First-principles data

## tetragonal Ta₄Nb₇Mo (space group I4/mmm, no. 139)
SevenNet-l3i5 (machine-learned potential) results
volume per atom: 18.1 Å³/atom